Simulation summary

Calculations on the W monomer on Cu(111) with a quarter of the first-layer atoms replaced by Au with transition-state theory on PBEsol with r2SCAN+rVV10's prefactor (remark: not checked against measurements; the added element's arrangement is assumed) yield a jump rate per path along the easiest diffusion direction at 25 °C of 3.3e+08 s⁻¹, a jump rate per path along the easiest diffusion direction at 100 °C of 1.8e+09 s⁻¹, a jump rate per path along the easiest diffusion direction at 250 °C of 1.2e+10 s⁻¹ and a jump rate per path along the easiest diffusion direction at 400 °C of 3.6e+10 s⁻¹. Calculations on a single Cu atom adsorbed on Ti(0001) at a biaxial strain of −3% with transition-state theory on RPBE with PBEsol's prefactor (remark: not checked against measurements; the clean slab's structure differs between functionals; only a scale, as the barrier is under 3 kT) yield a jump rate per path along the easiest diffusion direction at 25 °C of 1.6e+12 s⁻¹, a jump rate per path along the easiest diffusion direction at 100 °C of 1.6e+12 s⁻¹, a jump rate per path along the easiest diffusion direction at 250 °C of 1.6e+12 s⁻¹ and a jump rate per path along the easiest diffusion direction at 400 °C of 1.7e+12 s⁻¹. Calculations on a lone Al adatom on biaxially stretched graphene (1.5% tensile strain) with transition-state theory on PBEsol with r2SCAN+rVV10's prefactor (remark: the same calculation in r2SCAN+rVV10 missed its lab check on barriers; only a scale, as the barrier is under 3 kT) yield a jump rate per path along the easiest diffusion direction at 400 °C of 1.9e+11 s⁻¹. With transition-state theory on r2SCAN+rVV10, we obtain for a single N adatom on Al(100) (remark: this method missed its lab check on barriers) a jump rate per path along the easiest diffusion direction at 25 °C of 17000 s⁻¹, a jump rate per path along the easiest diffusion direction at 100 °C of 1.1e+06 s⁻¹, a jump rate per path along the easiest diffusion direction at 250 °C of 1.2e+08 s⁻¹ and a jump rate per path along the easiest diffusion direction at 400 °C of 1.7e+09 s⁻¹. With transition-state theory on r2SCAN+rVV10, we obtain for Ir/Au(111) (single adatom, 3% biaxial tensile strain) (remark: not checked against measurements; the adatom is metastable, as it's lower once it enters or rearranges the surface; functionals disagree on its spin) a jump rate per path along the easiest diffusion direction at 25 °C of 2.3e+09 s⁻¹, a jump rate per path along the easiest diffusion direction at 100 °C of 9.8e+09 s⁻¹, a jump rate per path along the easiest diffusion direction at 250 °C of 5e+10 s⁻¹ and a jump rate per path along the easiest diffusion direction at 400 °C of 1.3e+11 s⁻¹. Calculations on an isolated Ni adatom on the bare InP(110) surface with transition-state theory on PBEsol with r2SCAN+rVV10's prefactor (remark: the same calculation in r2SCAN+rVV10 missed its lab check on barriers; the adatom is metastable, as it's lower once it enters or rearranges the surface; it lies within the top layers, so is no ordinary adatom) yield a jump rate per path along the easiest diffusion direction at 25 °C of 1500 s⁻¹, a jump rate per path along the easiest diffusion direction at 100 °C of 120000 s⁻¹, a jump rate per path along the easiest diffusion direction at 250 °C of 1.7e+07 s⁻¹ and a jump rate per path along the easiest diffusion direction at 400 °C of 2.8e+08 s⁻¹. Calculations on atomic Ge on a single PtS2 sheet (1T polytype, isolated adatom) with transition-state theory on HSE06//r2SCAN+rVV10 with r2SCAN+rVV10's prefactor (remark: the same calculation in r2SCAN+rVV10 missed its lab check on barriers; only a scale, as the barrier is under 3 kT) yield a jump rate per path along the easiest diffusion direction at 100 °C of 1.4e+11 s⁻¹, a jump rate per path along the easiest diffusion direction at 250 °C of 3e+11 s⁻¹ and a jump rate per path along the easiest diffusion direction at 400 °C of 4.7e+11 s⁻¹. Calculations on a Cl adatom on W(211) with transition-state theory on PBEsol (remark: the same calculation in r2SCAN+rVV10 missed its lab check on barriers) yield a jump rate per path along the easiest diffusion direction at 25 °C of 21000 s⁻¹, a jump rate per path along the easiest diffusion direction at 100 °C of 1e+06 s⁻¹, a jump rate per path along the easiest diffusion direction at 250 °C of 8.5e+07 s⁻¹ and a jump rate per path along the easiest diffusion direction at 400 °C of 9.9e+08 s⁻¹. Calculations on an isolated Ru atom on a WS2 monolayer under 3% in-plane biaxial tensile strain with transition-state theory on PBEsol with r2SCAN+rVV10's prefactor (remark: the same calculation in r2SCAN+rVV10 missed its lab check on barriers) yield a jump rate per path along the easiest diffusion direction at 25 °C of 7.8e-06 s⁻¹, a jump rate per path along the easiest diffusion direction at 100 °C of 0.031 s⁻¹, a jump rate per path along the easiest diffusion direction at 250 °C of 380 s⁻¹ and a jump rate per path along the easiest diffusion direction at 400 °C of 72000 s⁻¹. With transition-state theory on r2SCAN+rVV10 with PBEsol's prefactor, we obtain for a Na adatom on Hf(0001) (remark: this method missed its lab check on barriers; the program warned about an electronic state; the slab's magnetism may be an artefact; only a scale, as the barrier is under 3 kT) a jump rate per path along the easiest diffusion direction at 25 °C of 3.6e+11 s⁻¹, a jump rate per path along the easiest diffusion direction at 100 °C of 4.4e+11 s⁻¹, a jump rate per path along the easiest diffusion direction at 250 °C of 5.6e+11 s⁻¹ and a jump rate per path along the easiest diffusion direction at 400 °C of 6.4e+11 s⁻¹. With transition-state theory on RPBE with r2SCAN+rVV10's prefactor, we obtain for a single H adatom on Re(0001) (remark: the same calculation in r2SCAN+rVV10 missed its lab check on barriers) a jump rate per path along the easiest diffusion direction at 25 °C of 1.5e+10 s⁻¹, a jump rate per path along the easiest diffusion direction at 100 °C of 6.2e+10 s⁻¹, a jump rate per path along the easiest diffusion direction at 250 °C of 3.1e+11 s⁻¹ and a jump rate per path along the easiest diffusion direction at 400 °C of 7.8e+11 s⁻¹. With transition-state theory on r2SCAN+rVV10, we obtain for a single Ag atom adsorbed on Ta(110) at a biaxial strain of −3% (remark: not checked against measurements) a jump rate per path along the easiest diffusion direction at 25 °C of 3e+07 s⁻¹, a jump rate per path along the easiest diffusion direction at 100 °C of 2.5e+08 s⁻¹, a jump rate per path along the easiest diffusion direction at 250 °C of 2.7e+09 s⁻¹ and a jump rate per path along the easiest diffusion direction at 400 °C of 1e+10 s⁻¹. Calculations on the Sn monomer on monolayer MoTe2 with transition-state theory on PBEsol (remark: the same calculation in r2SCAN+rVV10 missed its lab check on barriers; the search for paths was incomplete; a saddle lies slightly off the traced path; assumes that the spin changes freely along the path; functionals disagree on its spin; the prefactor is assumed, and may be tenfold off; only a scale, as the barrier is under 3 kT) yield a jump rate per path along the easiest diffusion direction at 25 °C of 1.9e+12 s⁻¹, a jump rate per path along the easiest diffusion direction at 100 °C of 3.1e+12 s⁻¹, a jump rate per path along the easiest diffusion direction at 250 °C of 5.6e+12 s⁻¹ and a jump rate per path along the easiest diffusion direction at 400 °C of 8.4e+12 s⁻¹. Calculations on a Ti adatom on Nb(100) with transition-state theory on RPBE with r2SCAN+rVV10's prefactor (remark: the same calculation in r2SCAN+rVV10 missed its lab check on barriers; functionals disagree on its spin) yield a jump rate per path along the easiest diffusion direction at 25 °C of 9900 s⁻¹, a jump rate per path along the easiest diffusion direction at 100 °C of 550000 s⁻¹, a jump rate per path along the easiest diffusion direction at 250 °C of 5.3e+07 s⁻¹ and a jump rate per path along the easiest diffusion direction at 400 °C of 6.7e+08 s⁻¹. Calculations on an isolated S adatom on the bare AlN(10-10) surface with transition-state theory on rev-vdW-DF2 with r2SCAN+rVV10's prefactor (remark: the same calculation in r2SCAN+rVV10 missed its lab check on barriers; assumes that the spin changes freely along the path) yield a jump rate per path along the easiest diffusion direction at 25 °C of 9.1e-12 s⁻¹, a jump rate per path along the easiest diffusion direction at 100 °C of 6.6e-07 s⁻¹, a jump rate per path along the easiest diffusion direction at 250 °C of 0.23 s⁻¹ and a jump rate per path along the easiest diffusion direction at 400 °C of 270 s⁻¹. Calculations on a Cl adatom on Zn(0001) with transition-state theory on r2SCAN+rVV10 (remark: this method missed its lab check on barriers; only a scale, as the barrier is under 3 kT) yield a jump rate per path along the easiest diffusion direction at 25 °C of 5.2e+11 s⁻¹, a jump rate per path along the easiest diffusion direction at 100 °C of 7.9e+11 s⁻¹, a jump rate per path along the easiest diffusion direction at 250 °C of 1.3e+12 s⁻¹ and a jump rate per path along the easiest diffusion direction at 400 °C of 1.6e+12 s⁻¹. Calculations on an isolated Ni adatom on the bare TiC(100) surface with transition-state theory on r2SCAN+rVV10 (remark: this method missed its lab check on barriers) yield a jump rate per path along the easiest diffusion direction at 25 °C of 1e+10 s⁻¹, a jump rate per path along the easiest diffusion direction at 100 °C of 3.4e+10 s⁻¹ and a jump rate per path along the easiest diffusion direction at 250 °C of 1.4e+11 s⁻¹. Calculations on an isolated Fe adatom on clean β-Si3N4(0001) with transition-state theory on rev-vdW-DF2 with r2SCAN+rVV10's prefactor (remark: the same calculation in r2SCAN+rVV10 missed its lab check on barriers; the surface is metastable, as it has a lower form) yield a jump rate per path along the easiest diffusion direction at 25 °C of 7.2e-17 s⁻¹, a jump rate per path along the easiest diffusion direction at 100 °C of 4.2e-11 s⁻¹, a jump rate per path along the easiest diffusion direction at 250 °C of 0.00016 s⁻¹ and a jump rate per path along the easiest diffusion direction at 400 °C of 0.70 s⁻¹. Calculations on atomic Sn on a single ZrS2 sheet (1T polytype, isolated adatom) with transition-state theory on rev-vdW-DF2 with r2SCAN+rVV10's prefactor (remark: the same calculation in r2SCAN+rVV10 missed its lab check on barriers) yield a jump rate per path along the easiest diffusion direction at 25 °C of 190000 s⁻¹, a jump rate per path along the easiest diffusion direction at 100 °C of 5.1e+06 s⁻¹, a jump rate per path along the easiest diffusion direction at 250 °C of 2.2e+08 s⁻¹ and a jump rate per path along the easiest diffusion direction at 400 °C of 1.7e+09 s⁻¹. With transition-state theory on RPBE with r2SCAN+rVV10's prefactor, we obtain for a Cr adatom on Ir(100) (remark: the same calculation in r2SCAN+rVV10 missed its lab check on barriers; functionals disagree on its spin) a jump rate per path along the easiest diffusion direction at 25 °C of 1.1 s⁻¹, a jump rate per path along the easiest diffusion direction at 100 °C of 380 s⁻¹, a jump rate per path along the easiest diffusion direction at 250 °C of 290000 s⁻¹ and a jump rate per path along the easiest diffusion direction at 400 °C of 1.2e+07 s⁻¹. With transition-state theory on PBEsol, we obtain for a C adatom on Rh(111) (remark: the same calculation in r2SCAN+rVV10 missed its lab check on barriers) a jump rate per path along the easiest diffusion direction at 25 °C of 4.1 s⁻¹, a jump rate per path along the easiest diffusion direction at 100 °C of 1300 s⁻¹, a jump rate per path along the easiest diffusion direction at 250 °C of 910000 s⁻¹ and a jump rate per path along the easiest diffusion direction at 400 °C of 3.5e+07 s⁻¹. Calculations on a lone W adatom on two epitaxial Ru monolayers strained to the in-plane lattice of the underlying Pt(111) with transition-state theory on RPBE (remark: not checked against measurements; the added element's arrangement is assumed; the prefactor is assumed, and may be tenfold off) yield a jump rate per path along the easiest diffusion direction at 25 °C of 770 s⁻¹, a jump rate per path along the easiest diffusion direction at 100 °C of 95000 s⁻¹, a jump rate per path along the easiest diffusion direction at 250 °C of 2.5e+07 s⁻¹ and a jump rate per path along the easiest diffusion direction at 400 °C of 5.7e+08 s⁻¹. Calculations on Ni/Mo(110) (single adatom, 3% biaxial tensile strain) with transition-state theory on RPBE with r2SCAN+rVV10's prefactor (remark: not checked against measurements) yield a jump rate per path along the easiest diffusion direction at 25 °C of 640000 s⁻¹, a jump rate per path along the easiest diffusion direction at 100 °C of 1.2e+07 s⁻¹, a jump rate per path along the easiest diffusion direction at 250 °C of 3.2e+08 s⁻¹ and a jump rate per path along the easiest diffusion direction at 400 °C of 2e+09 s⁻¹. With transition-state theory on HSE06//r2SCAN+rVV10 with r2SCAN+rVV10's prefactor, we obtain for atomic Fe on a single SnS2 sheet (1T polytype, isolated adatom) (remark: the same calculation in r2SCAN+rVV10 missed its lab check on barriers; the program warned about an electronic state; may depend on the cell and k-mesh; assumes that the spin changes freely along the path) a jump rate per path along the easiest diffusion direction at 25 °C of 75000 s⁻¹, a jump rate per path along the easiest diffusion direction at 100 °C of 2.9e+06 s⁻¹, a jump rate per path along the easiest diffusion direction at 250 °C of 1.9e+08 s⁻¹ and a jump rate per path along the easiest diffusion direction at 400 °C of 2e+09 s⁻¹.